Simulation summary

At the HSE06 level, H_i in the interfacial region of SiO₂ on Si(111) (z = 0.1 Å into a-SiO₂ (z = 0 at interface 1), nearest bonded atoms 2 Si at q = +1 and 1 Si at q = -1) (remark: one site in one model; this method missed its lab check) shows a spacing of the (q/q−1) and (q+1/q) charge transition levels, U_eff = ε(q/q−1) − ε(q+1/q), at q = 0 of 0.00 eV.